With r2SCAN, we obtain for V_O with 2 added H near the m-HfO2(001)/a-SiO2 interface (interface 1, 0.2 Å deep in the monoclinic HfO2) (remark: one site in one model; the same calculation in HSE06 missed its lab check) a transition level above valence band of monoclinic HfO2 (0/-2) of 4.29 eV.